Formula  Symmetry  Functional  Result
tetragonal Ti3Au2Ga  P4/mmm  r²SCAN  field gradient Vzz (Ga) -8.76 ×10²¹ V/m²; field gradient's asymmetry (Ga) 0.00; quadrupole coupling size (Ga) 36.2 MHz; highest NQR line (Ga) 18.1 MHz
orthorhombic La2RuC  Immm  r2SCAN+rVV10  field gradient Vzz (La) -7.17 ×10²¹ V/m²; field gradient's asymmetry (La) 0.95; quadrupole coupling size (La) 35.7 MHz; highest NQR line (La) 6.90 MHz; field gradient Vzz (Ru) -29.0 ×10²¹ V/m²; field gradient's asymmetry (Ru) 0.07
triclinic C15H13NO2  P-1  r2SCAN+rVV10  field gradient Vzz (N) -2.39 ×10²¹ V/m²; field gradient's asymmetry (N) 0.20; quadrupole coupling size (N) 1.18 MHz; highest NQR line (N) 0.944 MHz
monoclinic C6H14N2O9  C2/c  r2SCAN+rVV10  field gradient Vzz (N) 2.78 ×10²¹ V/m²; field gradient's asymmetry (N) 0.36; quadrupole coupling size (N) 1.38 MHz; highest NQR line (N) 1.16 MHz
Sc4BiSbSe2  P2/m  r²SCAN  field gradient Vzz (Bi) -4.07 ×10²¹ V/m²; field gradient's asymmetry (Bi) 0.29; quadrupole coupling size (Bi) 41.5 MHz; highest NQR line (Bi) 6.87 MHz; field gradient Vzz (Sb) -0.68 ×10²¹ V/m²; field gradient's asymmetry (Sb) 0.36
monoclinic LiAc2TcO6  P21/c  r²SCAN  field gradient Vzz (Li) 0.073 ×10²¹ V/m²; field gradient's asymmetry (Li) 0.83; quadrupole coupling size (Li) 0.071 MHz; highest NQR line (Li) 0.039 MHz; field gradient Vzz (Ac) -14.5 ×10²¹ V/m²; field gradient's asymmetry (Ac) 0.35
tetragonal Zr4IrAg  P4/mmm  r²SCAN  field gradient Vzz (Ag) -5.52 ×10²¹ V/m²; field gradient's asymmetry (Ag) 0.00
LiTlZrSe3  P21/m  r2SCAN+rVV10  field gradient Vzz (Li) 0.017 ×10²¹ V/m²; field gradient's asymmetry (Li) 0.23; quadrupole coupling size (Li) 0.017 MHz; highest NQR line (Li) 0.008 MHz; field gradient Vzz (Tl) -5.70 ×10²¹ V/m²; field gradient's asymmetry (Tl) 0.94
hexagonal La3ScSb5  P63/mcm  r2SCAN+rVV10  field gradient Vzz (La) 2.25 ×10²¹ V/m²; field gradient's asymmetry (La) 0.01; quadrupole coupling size (La) 11.2 MHz; highest NQR line (La) 2.40 MHz; field gradient Vzz (Sc) -0.66 ×10²¹ V/m²; field gradient's asymmetry (Sc) 0.00
tetragonal Y2MgSnC  P4/mmm  r²SCAN  field gradient Vzz (Y) -22.0 ×10²¹ V/m²; field gradient's asymmetry (Y) 0.06; field gradient Vzz (Mg) -4.69 ×10²¹ V/m²; field gradient's asymmetry (Mg) 0.00; quadrupole coupling size (Mg) 22.6 MHz; highest NQR line (Mg) 6.78 MHz
monoclinic Au8ZnAl2  C2/m  r²SCAN  field gradient Vzz (Zn) -6.34 ×10²¹ V/m²; field gradient's asymmetry (Zn) 0.91; quadrupole coupling size (Zn) 18.7 MHz; highest NQR line (Zn) 5.02 MHz; field gradient Vzz (Al) 1.51 ×10²¹ V/m²; field gradient's asymmetry (Al) 0.16
trigonal In2HfF6  P-3m1  r2SCAN+rVV10  field gradient Vzz (In) -9.23 ×10²¹ V/m²; field gradient's asymmetry (In) 0.00; quadrupole coupling size (In) 172 MHz; highest NQR line (In) 28.7 MHz; field gradient Vzz (Hf) -3.04 ×10²¹ V/m²; field gradient's asymmetry (Hf) 0.00
Li8CeS6  R-3  r²SCAN  field gradient Vzz (Ce) -1.27 ×10²¹ V/m²; field gradient's asymmetry (Ce) 0.00; field gradient Vzz (S) -0.82 ×10²¹ V/m²; field gradient's asymmetry (S) 0.45; quadrupole coupling size (S) 1.37 MHz; highest NQR line (S) 0.709 MHz
Zr2RhZn  P4/mmm  r²SCAN  field gradient Vzz (Zr) -5.40 ×10²¹ V/m²; field gradient's asymmetry (Zr) 0.70; quadrupole coupling size (Zr) 23.0 MHz; highest NQR line (Zr) 6.39 MHz; field gradient Vzz (Rh) 4.90 ×10²¹ V/m²; field gradient's asymmetry (Rh) 0.00
monoclinic Rb3DyBi2S6  C2/m  r2SCAN+rVV10  field gradient Vzz (Bi) -1.07 ×10²¹ V/m²; field gradient's asymmetry (Bi) 0.06; quadrupole coupling size (Bi) 10.9 MHz; highest NQR line (Bi) 1.81 MHz
trigonal TlTaO3  P-31c  r2SCAN+rVV10  field gradient Vzz (Tl) -5.75 ×10²¹ V/m²; field gradient's asymmetry (Tl) 0.00; field gradient Vzz (O) 1.48 ×10²¹ V/m²; field gradient's asymmetry (O) 0.29; quadrupole coupling size (O) 0.918 MHz; highest NQR line (O) 0.271 MHz
triclinic AuSbS2  P-1  r2SCAN+rVV10  field gradient Vzz (Sb) -23.0 ×10²¹ V/m²; field gradient's asymmetry (Sb) 0.53; quadrupole coupling size (Sb) 302 MHz; highest NQR line (Sb) 86.4 MHz
Fe2ScF9  P-3m1  r2SCAN+U  field gradient Vzz (Fe) 0.181 ×10²¹ V/m²; field gradient's asymmetry (Fe) 0.00; field gradient Vzz (Sc) -0.38 ×10²¹ V/m²; field gradient's asymmetry (Sc) 0.00; quadrupole coupling size (Sc) 2.02 MHz; highest NQR line (Sc) 0.434 MHz
triclinic C12H9Cl3INO  P-1  r2SCAN+rVV10  field gradient Vzz (O) 14.7 ×10²¹ V/m²; field gradient's asymmetry (O) 0.61; quadrupole coupling size (O) 9.09 MHz; highest NQR line (O) 2.56 MHz; field gradient Vzz (N) -7.71 ×10²¹ V/m²; field gradient's asymmetry (N) 0.29
tetragonal Ba4Sr5Ca4  I4/m  r²SCAN  field gradient Vzz (Ba) -3.79 ×10²¹ V/m²; field gradient's asymmetry (Ba) 0.71; quadrupole coupling size (Ba) 21.6 MHz; highest NQR line (Ba) 11.7 MHz; field gradient Vzz (Ca) 0.43 ×10²¹ V/m²; field gradient's asymmetry (Ca) 0.29
NaAc2WO6  R-3  r2SCAN+U  field gradient Vzz (W) -23.4 ×10²¹ V/m²; field gradient's asymmetry (W) 0.00; field gradient Vzz (O) -1.21 ×10²¹ V/m²; field gradient's asymmetry (O) 0.72; quadrupole coupling size (O) 0.748 MHz; highest NQR line (O) 0.207 MHz
orthorhombic La2NiZrS5  Cmc21  r²SCAN  field gradient Vzz (Ni) -3.23 ×10²¹ V/m²; field gradient's asymmetry (Ni) 0.71; quadrupole coupling size (Ni) 12.7 MHz; highest NQR line (Ni) 6.85 MHz; field gradient Vzz (Zr) -6.08 ×10²¹ V/m²; field gradient's asymmetry (Zr) 0.85
Cu5GaGe  Cmcm  r²SCAN  field gradient Vzz (Ga) 10.8 ×10²¹ V/m²; field gradient's asymmetry (Ga) 0.44; quadrupole coupling size (Ga) 44.6 MHz; highest NQR line (Ga) 23.0 MHz; field gradient Vzz (Ge) 5.20 ×10²¹ V/m²; field gradient's asymmetry (Ge) 0.42
monoclinic Ca2InSn  P21/m  r²SCAN  field gradient Vzz (In) 5.04 ×10²¹ V/m²; field gradient's asymmetry (In) 0.27; quadrupole coupling size (In) 94.1 MHz; highest NQR line (In) 15.6 MHz; field gradient Vzz (Sn) 3.03 ×10²¹ V/m²; field gradient's asymmetry (Sn) 0.18
orthorhombic NiZrS2  Pnma  r²SCAN  field gradient Vzz (Ni) 2.90 ×10²¹ V/m²; field gradient's asymmetry (Ni) 0.48; quadrupole coupling size (Ni) 11.3 MHz; highest NQR line (Ni) 5.88 MHz; field gradient Vzz (Zr) 1.45 ×10²¹ V/m²; field gradient's asymmetry (Zr) 0.68
YCuSi  P63/mmc  r²SCAN  field gradient Vzz (Y) -1.44 ×10²¹ V/m²; field gradient's asymmetry (Y) 0.00; field gradient Vzz (Cu) 7.30 ×10²¹ V/m²; field gradient's asymmetry (Cu) 0.00; quadrupole coupling size (Cu) 38.8 MHz; highest NQR line (Cu) 19.4 MHz
orthorhombic C13H8I2O  Ccc2  r2SCAN+rVV10  field gradient Vzz (O) -17.9 ×10²¹ V/m²; field gradient's asymmetry (O) 0.22; quadrupole coupling size (O) 11.1 MHz; highest NQR line (O) 3.30 MHz; field gradient Vzz (I) 107 ×10²¹ V/m²; field gradient's asymmetry (I) 0.08
monoclinic ordered Mg0.25Zn0.75S  Pm  r²SCAN  field gradient Vzz (Mg) 0.21 ×10²¹ V/m²; field gradient's asymmetry (Mg) 0.96; quadrupole coupling size (Mg) 1.02 MHz; highest NQR line (Mg) 0.271 MHz
orthorhombic Zr2Cu3Zn4  Fmmm  r²SCAN  field gradient Vzz (Zr) -3.14 ×10²¹ V/m²; field gradient's asymmetry (Zr) 0.42; quadrupole coupling size (Zr) 13.4 MHz; highest NQR line (Zr) 3.88 MHz; field gradient Vzz (Zn) -3.71 ×10²¹ V/m²; field gradient's asymmetry (Zn) 0.73
TiTa6W5  Immm  r²SCAN  field gradient Vzz (Ti) 0.68 ×10²¹ V/m²; field gradient's asymmetry (Ti) 0.06; quadrupole coupling size (Ti) 4.07 MHz; highest NQR line (Ti) 0.872 MHz
tetragonal Sc5Mg2Rh2In  P4/mbm  r²SCAN  field gradient Vzz (In) 7.78 ×10²¹ V/m²; field gradient's asymmetry (In) 0.00; quadrupole coupling size (In) 145 MHz; highest NQR line (In) 24.2 MHz
monoclinic ordered Zr2CoAs0.5P0.5  Pm  r²SCAN  field gradient Vzz (As) 1.25 ×10²¹ V/m²; field gradient's asymmetry (As) 0.60; quadrupole coupling size (As) 9.43 MHz; highest NQR line (As) 4.99 MHz; field gradient Vzz (P) 0.40 ×10²¹ V/m²; field gradient's asymmetry (P) 0.51